- 5-layer stack of InSe in AbbA BccB CaaC AbbA CaaC stacking, site letters run upward through the stack, cations lowercase and anions uppercase: rev-vdW-DF2 (remark: not checked against measurements; sensitive to the choice of valence shells) interlayer binding energy per van der Waals gap 15.87 meV/Å^2
- wurtzite aluminum nitride, ruthenium atom occupying an aluminum lattice site (RuAl), charge state -2, 3 unpaired electrons, free-carrier scattering neglected, defect concentration 1 × 10²⁰ cm⁻³: HSE06 (partly with r2SCAN force constants) + T-matrix and Boltzmann transport (remark: the same calculation in r2SCAN missed its lab check on dopants that give free carriers; the defect's scattering is probably a little low; leaves out scattering by the defect's spin or reorientation) mean inverse phonon lifetime at 2 THz from defect-induced force-constant changes alone 0.73 ns⁻¹, mean inverse phonon lifetime at 3 THz from defect-induced force-constant changes alone 4.5 ns⁻¹, mean inverse phonon lifetime at 4 THz from defect-induced force-constant changes alone 33 ns⁻¹, mean inverse phonon lifetime at 6 THz from defect-induced force-constant changes alone 140 ns⁻¹, mean inverse phonon lifetime at 8 THz from defect-induced force-constant changes alone 150 ns⁻¹, mean inverse phonon lifetime at 12 THz from defect-induced force-constant changes alone 150 ns⁻¹
- phosphosilicate glass with one P to eight Si (modelled as Si32P4O74), reaction Si-O + H2S → Si-SH + H-O of one molecule with one Si-O bond, at one 1.63 Å bond picked for a low transition state, with the attacked Si bonded to 4 O, and the leaving O to 2 Si at an angle of 127° to the bond: PBE0-D3(BJ) on r2SCAN+rVV10 geometries (remark: not checked against measurements; the glass is a bond-switching model) relative energy ΔE of the reactant complex (free gas + empty glass = 0) -0.35 eV
- wurtzite GaN with 12.5% Ca and 12.5% Ge on the cation sublattice, zero external stress, random alloy modelled by one Ga₃₆Ca₆Ge₆N₄₈ SQS: DFT (r2SCAN) (remark: not checked against measurements) thickness-extensional coupling factor squared, k_t² 2.1 %
- oxygen vacancy (V_O) in the vicinity of the Al₂O₃/Al₀.₂₅Ga₀.₇₅N(0001) interface, 2.7 Å into the amorphous Al2O3 from interface 1, the Ga face, (0001), of Al0.25Ga0.75N against Al2O3, total charge +2, reaction: H in the O vacancy + H on a nearby anion → the vacancy + H2: r2SCAN + transition-state theory with a kT/h prefactor (remark: one path at one site in one model; not checked against measurements) log10(kf/s⁻¹) with zero-point energy correction at 125 °C -0.1, log10(kf/s⁻¹) with zero-point energy correction at 400 °C 5.4
- BZO in Pm-3m, #221, cubic perovskite phase, loaded in tension along [111] under uniaxial-stress conditions: DFT (r2SCAN) (remark: this method missed its lab check; in r2SCAN an instability sets in before the peak) ideal tensile strength σ_ideal at the first Cauchy stress maximum 55.7 GPa, ratio of theoretical strength to Young's modulus (σth/E) 0.242
- atomic O adsorbed as a layer on the Si-terminated (011) face of PtSi, b < a < c, O coverage 5.1 nm⁻²: RPBE on rescaled rev-vdW-DF2 geometries (remark: the same calculation in rev-vdW-DF2 missed its lab check on pure metals; the layer reconstructs the surface, and other reconstructions may be lower) average O adsorption energy referenced to gaseous H₂O less H₂, negative if exothermic -0.80 eV
- C in Fd-3m, Ti on C's site, charge +1, spin 1/2, about C1 symmetry, nucleus: C with 4 C at 1.52 to 1.55 Å, 3.86 Å from the atom with the most spin, the higher in isotropic coupling's size of 2 such: PBEsol on HSE06 geometries A_iso(¹³C) 7.99 MHz, ¹³C anisotropic hyperfine parameter b (A∥ = a + 2b) 3.13 MHz, spin-up minus spin-down electron count in the atom's Voronoi cell 0.022 electrons
- Al,H-codoped polar orthorhombic HfO₂ (Pca2₁) with Al on 3.12% of cation sites and H on 1.56% of anion sites, zero stress, single Hf₃₁AlO₆₃H SQS, lowest-energy unconstrained switching path found, 32 f.u. reversed: HSE06 on r2SCAN+rVV10 geometries (remark: not checked against measurements) polarisation switching barrier 60.9 meV per formula unit
- single Co interstitial in bond-switching amorphous SiO₂ of ordinary density, defect charge +3, energetically preferred site of each cell, arithmetic mean over cells: DFT (r2SCAN) (remark: this method missed its lab check; the glass is a bond-switching model; charge or spin leaves the guest in some cells) shortest interatomic distance from Co 1.84 angstrom
- monoclinic zirconium oxide in P2₁/c, #14, germanium atom occupying a zirconium lattice site adjacent to a niobium atom occupying a zirconium lattice site (GeZr–NbZr), ground-state structure at each charge state q: hybrid DFT (HSE06) (remark: not checked against measurements) relaxation volume in charge state +1 with the Fermi level at the valence band maximum -7.6 Å3, Ω_rel for q = +1 with EF at the conduction-band minimum -8.2 Å3, rate of change of the formation energy with equibiaxial tensile strain in (001), charge +1, Fermi level at the top of the valence band 313 meV/%, linear coefficient of E_f(ε) for uniaxial stress in the [100] direction, ε > 0 in tension, charge state +1, εF at the VBM 103 meV/%
- niobium trialuminide in I4/mmm, #139, D0₂₂, ideal shear in the (001)[010] system, relaxed (other stresses zero): DFT (r2SCAN) (remark: past the first instability in r2SCAN) elastic strain energy per atom at a shear strain of 24.5% 282.4 meV/atom, elastic strain energy per atom at a shear strain of 28% 349.6 meV/atom, elastic strain energy per atom at a shear strain of 31.5% 418.2 meV/atom, elastic strain energy per atom at a shear strain of 35% 485.2 meV/atom, elastic strain energy per atom at a shear strain of 38.5% 549.6 meV/atom
- molybdenum in Im-3m, #229, Al-S complex formed by replacing two Mo atoms with one Al and one S, separated by 4.62 Å, their lattice sites by 4.46 Å, 2 host atoms adjacent to both, 108-site supercell: DFT (r2SCAN) excess relaxation volume of the pair over the two separated defects combined -0.3 Å3, maximum host-atom displacement 0.05 angstrom, Al Bader charge 1.05 e, minimum Al-Mo distance 2.76 angstrom, Al off-site displacement 0.01 angstrom, S Bader charge -1.04 e
- one S atom on free-standing graphene with a trivacancy, translocation transition state: r2SCAN+rVV10 (remark: bonds of the sheet break open; the top is a crossing of two spin states, not a saddle) total spin magnetic moment 2 Bohr magnetons
- gas-phase ligand exchange CuI + Al(N(CH3)2)3 → Cu(N(CH3)2) + Al(N(CH3)2)2I: ωB97X-D3(BJ) ΔS_rxn at 298 K and 1 bar 33.4 J/(mol K), zero-point energy correction to the reaction enthalpy -2.9 kJ mol⁻¹
- ordered Hf₀.₅Zr₀.₅O₂ in Pc, #7, carbon atom occupying an oxygen lattice site (CO), at an O site coordinated by 2 Hf and 2 Zr (mean distance 2.19 Å), magnetic moment 0 μB in charge state +4 and 1 μB in charge state +3, metastable configuration in charge state +4: DD-r2SCAN (remark: it has rearranged away from the named sites) generalized coordinate change ΔQ, charge states +4/+3 3.05 amu^½ Å, largest shift in atomic position between the relaxed +4 and +3 charge states 0.20 angstrom
- amorphous oxide of In and Zn in the atomic ratio 5:1, O atom (neighbours Zn at 2.08 Å (which has 4 O), In at 2.09 Å (5 O), In at 2.17 Å (5 O), In at 2.37 Å (6 O)), quenched, defect-free, sample ID 1, 1 eV broadening applied, energy calibrant: measured ZnO peak: r2SCAN with a full core hole (remark: such values missed their lab check; a learned potential made the glass) rising-edge energy at 0.25 Mb in the O K-edge absorption spectrum 531.52 eV, normalized first moment of the O K-edge XAS spectrum over 528–548 eV 538.02 eV, O K-edge NEXAFS peak position (1st of 3) 533.2 eV, photon energy of O K-edge absorption peak 2 of 3 537.4 eV, oxygen K-edge NEXAFS peak position (3rd peak out of 3) 545.8 eV
- Si(001)–Al₂O₃ interface, O atom (bonded to 2 Al at 1.72 to 1.76 Å with an angle of 139°; 3.2 Å from the defect's centre; 1.9 Å into the amorphous Al2O3 from the interface) at a Si dangling bond (backed by three Si) with P in place of the Si (charge 0; 0.7 Å into the Si from the interface) in a stack: PBEsol ΔSCF on HSE06 geometries (remark: atoms' shifts narrowly missed their lab check; one small model of the interface) EB(O 1s, with defect) − EB(O 1s, same atom without defect) -0.21 eV, initial-state term of ΔEB(O 1s) relative to the same atom in the defect-free model -0.17 eV, final-state term of ΔEB(O 1s) relative to the same atom in the defect-free model -0.04 eV
- gaseous Mn(EtCp)(OH), name: (ethylcyclopentadienyl)(hydroxo)manganese: G0W0@ωB97X-D3(BJ)//ωB97X-D3(BJ) (remark: not checked against measurements) electron binding energy of occupied level 19, numbered downward from the highest with degenerate levels taken together 13.6 eV, electron binding energy of occupied level 20, numbered downward from the highest with degenerate levels taken together 13.7 eV, electron binding energy of occupied level 21, numbered downward from the highest with degenerate levels taken together 13.8 eV, electron binding energy of occupied level 22, numbered downward from the highest with degenerate levels taken together 13.9 eV, electron binding energy of occupied level 23, numbered downward from the highest with degenerate levels taken together 14.6 eV, electron binding energy of occupied level 24, numbered downward from the highest with degenerate levels taken together 14.7 eV
- clean m-HfO₂(001), surface Hf atom (bonded to 4 O and H; 0.9 Å below the adsorbate-free surface's top heavy atom) beside intact adsorbed B2H6, adsorbed at a surface density of 0.95 × 10¹⁴ per cm²: HSE06 ΔSCF on r2SCAN+rVV10 geometries (remark: its lab check passed, but had no case like this; the surface is metastable, as it has a lower form; at best metastable, as a reacted form is lower; a bond of the surface opens; less sure for a transition metal in a compound) Hf 4f7/2 binding energy shift relative to the substrate peak 0.37 eV
- indium(III) arsenide in F-43m, #216, compressive loading in the [110] direction, uniaxial stress state: DFT (r2SCAN) stiffness of the softest long-wavelength acoustic mode at 12% compressive strain 1.3 GPa
- rutile SnO2 in P42/mnm, Ga on Sn's site next to a vacancy of O, charge +2, spin 1/2, about Cs symmetry, nucleus: Ga with 5 O at 1.84 to 2.19 Å, part of the defect, 2.19 Å from the atom with the most spin: r2SCAN on HSE06 geometries (remark: the isotropic part lacks core polarization; in a test radical the isotropic part was over 25% off the all-electron value) ⁶⁹Ga isotropic hyperfine coupling -33.6 MHz, b(⁶⁹Ga) (axial hf term, A∥ = a + 2b) -1.24 MHz
- NH₃ adsorbed on a Ru(0001) slab already carrying 3.1 Me-amd per nm², 1.59 nm² cell, Me-amd: N,N'-dimethylacetamidinate: optB88-vdW//rev-vdW-DF2 (remark: the same calculation in rev-vdW-DF2 missed its lab check on clean surfaces; the clean surface's cell may differ in width) adsorption energy relative to that on the clean surface (positive = destabilized) 0.65 eV
- β-gallia in C2/m, #12, beryllium atom occupying a gallium lattice site adjacent to the lithium interstitial (Be_Ga–Liᵢ), charge +1, spin 1/2, on the Ga site with 4 O at a mean 1.84 Å, about Cs symmetry, nucleus: Li with 4 O at 1.78 to 1.97 Å, 1 Be at 2.34 Å and 1 Ga at 2.36 Å, part of the defect, 1.97 Å from the atom with the most spin: PBEsol on HSE06 geometries contact hyperfine coupling to the lithium-7 nucleus -1.00 MHz, ⁷Li dipolar hyperfine coupling T (A∥ = a_iso + 2T) 1.97 MHz, ⁷Li quadrupolar coupling constant CQ -0.15 MHz, spin-up minus spin-down electron count in the atom's Voronoi cell -0.001 electrons